Simulation summary

According to r²SCAN+U, Ba2LaFe3O9 [P-3m1] has a largest magnetic moment from the spin density integrated over an atomic sphere of 3.77 μB.
At the DFT-r2SCAN level, Ca3 Pt7 Si2 [R-3m, No. 166] shows a bulk elastic modulus of 143 GPa.
According to DFT-r2SCAN, Al3 Ce2 Ge4 [Cmce, No. 64] has a Ce 5d electron count per atom (filled states) of 2.2, an occupied Ce 5d band center relative to the Fermi level of -3.29 eV, a Ce 4f electron count per atom (filled states) of 1.2, an occupied Ce 4f band center relative to the Fermi level of -0.50 eV, an Al 3p electron count per atom (filled states) of 1.8 and an occupied Al 3p band center relative to the Fermi level of -4.86 eV.
According to DFT-r2SCAN, Ag3 Rb1 S2 [C2/m, No. 12] has a bulk/shear modulus ratio of 2.73, a v$_l$ of 3.09 km/s, a speed of sound (transverse waves) of 1.54 km/s, an average elastic wave velocity v$_m$ of 1.72 km/s, a Debye temperature of 180 K and a minimum lattice thermal conductivity κ$_{min}$ of 0.42 W m⁻¹ K⁻¹.
At the r²SCAN+rVV10 level, Bi1 Ca1 La1 [I4/mmm, No. 139] shows a bare plasma frequency ω$_{pl}$ of 3.49 eV, a square root of the mean-square Fermi velocity of 4.96 ×10⁵ m/s, a ρ$_0$ × λ of 21.2 ×10⁻¹⁶ Ω m², a lowest plasma frequency ω$_p$ of 0.85 eV, a ħω_p (max) of 4.23 eV and a resistivity × MFP along the best axis of 14.5 ×10⁻¹⁶ Ω m².
At the DFT-r2SCAN level, SrPd4Pt2 [I4/mmm] shows a Pd quadrupolar coupling magnitude of 66.3 MHz and a highest ν$_{NQR}$(Pd) of 17.6 MHz.
According to r²SCAN+U, B1 Fe1 Mn1 O4 [Pnma, No. 62] has a bulk/shear modulus ratio of 2.57, a v$_l$ of 7.28 km/s, a speed of sound (transverse waves) of 3.69 km/s, an average elastic wave velocity v$_m$ of 4.13 km/s, a Debye temperature of 568 K and a minimum lattice thermal conductivity κ$_{min}$ of 1.7 W m⁻¹ K⁻¹.
At the r²SCAN+rVV10 level, Na2 Np1 Pa1 Te4 [P2/m, No. 10] shows a N(E$_F$) with SOC of 0.35 per eV per atom.
According to r²SCAN+rVV10 shifted to the HSE06 gap, Sr1 Te2 Tl2 [R-3m, No. 166] has an index of refraction at 589 nm for light polarized perpendicular to the c-axis of 3.60 and a refractive index n$_c$ at 589 nm of 3.45.
At the DFT-r2SCAN level, P3 Pt7 Sr2 Zn1 [I-4m2, No. 119] shows a CIE L* of 77, a CIE a* of 3, a CIE 1976 b* coordinate of 4 and a C* value in CIELAB color space of 5.
At the DFT-r2SCAN level, Cr1 Fe3 Ti4 [P4/mmm, No. 123] shows a volume dependence of the magnetic moment, ∂ln m/∂ln V of 4.97 and a bulk modulus −V(∂P/∂V) of 178 GPa.
According to DFT-HSE06, At6 Cs2 Pa1 [Fm-3m, No. 225] has a computed energy gap of 3.15 eV.
According to r²SCAN+rVV10, Ba1 Cl6 Np1 [R-3, No. 148] has a m* of holes parallel to the (001) plane of 29 m0 and a hole effective mass along the c axis of 12 m0.
According to DFT-HSE06, Br8 Na1 Rb1 Tl2 [I-4, No. 82] has a computed E$_g$ (direct) of 2.57 eV, a computed electronic band gap E$_g$ with SOC included of 2.46 eV and a computed lowest direct bandgap including spin-orbit interaction of 2.46 eV.
At the DFT-r2SCAN level, Ag5 Al1 [Cm, No. 8] shows a mean Bader atomic volume of silver of 17.9 Å³ and a mean Bader atomic volume of aluminum of 12.0 Å³.
According to r²SCAN+rVV10, I8 Na6 Pb1 [Fm-3m, No. 225] has a mean Bader atomic volume of sodium of 10.2 Å³, a mean Bader atomic volume of lead of 26.5 Å³ and a mean Bader atomic volume of iodine of 54.3 Å³.
At the DFT-r2SCAN level, Au2 Hg3 Sc3 [P-62m, No. 189] shows a computed electronic band gap E$_g$ with SOC included of 0.00 eV.
According to DFT-r2SCAN, CaMg30ZnO32 [P4/mmm] has a Zn 3d electron count per atom (filled states) of 10, a centre of gravity of the occupied Zn 3d states with respect to the top of the valence band of -4.17 eV, an O 2p electron count per atom (filled states) of 5.5 and a centre of gravity of the occupied O 2p states with respect to the top of the valence band of -1.99 eV.
At the DFT-r2SCAN level, Ba1 H8 La2 [Immm, No. 71] shows a Ba 5p electron count per atom (filled states) of 6.0, a centre of gravity of the occupied Ba 5p states with respect to the top of the valence band of -12.00 eV, a La 5d electron count per atom (filled states) of 1.9, a centre of gravity of the occupied La 5d states with respect to the top of the valence band of -2.51 eV, a La 4f electron count per atom (filled states) of 0.2 and a centre of gravity of the occupied La 4f states with respect to the top of the valence band of -1.51 eV.
According to DFT-r2SCAN, Ag1 Al3 Y1 [I-4m2, No. 119] has an average QTAIM charge of Y of 1.60 e and an average QTAIM charge of Ag of -1.55 e.
At the DFT-r2SCAN level, Mg3Rh2Ga9 [Immm] shows a principal component of the electric field gradient at the rhodium site of -0.80 ×10²¹ V/m² and an asymmetry parameter of the electric field gradient at Rh of 0.23.
According to DFT-r2SCAN, N1 Ti4 V1 [Cmc2$_1$, No. 36] has a net spin moment of 0.18 μB per atom.
At the r²SCAN shifted to the HSE06 gap level, Ag1 O6 Pt1 Pu1 [P-31c, No. 163] shows an index of refraction at 589 nm for light polarized perpendicular to the c-axis of 2.78 and a refractive index n$_c$ at 589 nm of 2.68.
At the DFT-r2SCAN level, recoil-free γ-ray resonance absorption by tin-119 in Cu4 S16 Sn7 [R3m, No. 160] shows a site-averaged isomer shift δ$_{IS}$ (CaSnO$_3$ or SnO$_2$ reference) of 1.29 mm/s.
At the r²SCAN+U level, O8 P2 Ti1 V1 [P1, No. 1] shows a splitting between the top valence band and the next same-spin band of 0.61 eV and an energy offset to the valence-band maximum of the other spin channel of 0.21 eV.
At the r²SCAN+rVV10 level, C$_{11}$H$_{14}$N$_2$O [C2/c, No. 15] shows a cell volume per atom of 8.9 Å3/atom.
According to DFT-r2SCAN, As2 Co1 Hf3 Ti3 [P-62m, No. 189] has a CIE L* of 75, a CIE a* of 5, a CIE 1976 b* coordinate of 4 and a C* value in CIELAB color space of 7.
At the DFT-HSE06 level, Br6 Ca3 Cl2 Na2 [R-3m, No. 166] shows a computed energy gap of 5.90 eV.
According to DFT-r2SCAN, Ir1 La2 Mg4 Pd1 [Amm2, No. 38] has a bare plasma frequency ω$_{pl}$ of 3.05 eV, a square root of the mean-square Fermi velocity of 3.73 ×10⁵ m/s, a ρ$_0$ × λ of 21.3 ×10⁻¹⁶ Ω m², a lowest plasma frequency ω$_p$ of 2.21 eV, a ħω_p (max) of 3.71 eV and a resistivity × MFP along the best axis of 15.4 ×10⁻¹⁶ Ω m².
At the DFT-r2SCAN level, Ba7 Ge9 In4 [Fmm2, No. 42] shows a (ρλ)_max (worst transport axis) of 91.8 ×10⁻¹⁶ Ω m².
At the DFT-r2SCAN level, Ba8 Pd1 Pt4 [Cm, No. 8] shows a formation energy per atom of -0.69 eV/atom.
According to r²SCAN+U+rVV10, C$_{14}$H$_{26}$MnO$_{20}$S$_2$ [P-1, No. 2] has a S quadrupolar coupling magnitude of 3.43 MHz and a highest ν$_{NQR}$(S) of 1.85 MHz.